Computed values

compound	functional	remark	log10 of the rate constant of the forward reaction in s⁻¹ at 200 °C	log10 of the rate constant of the forward reaction in s⁻¹ at 300 °C	log10 of the rate constant of the forward reaction in s⁻¹ at 400 °C	log10 of the backward rate constant in site⁻¹ s⁻¹ at 300 °C and unit coverages
elementary step cyclo[C(CH2)CCHCHCH]* → cyclo[C(CH)CCHCHCH]* + H* on the Pt(111) surface	harmonic transition-state theory on r2SCAN+rVV10//rev-vdW-DF2	the same calculation in rev-vdW-DF2 missed its lab check on barriers	4.3	5.9	7.1	6.5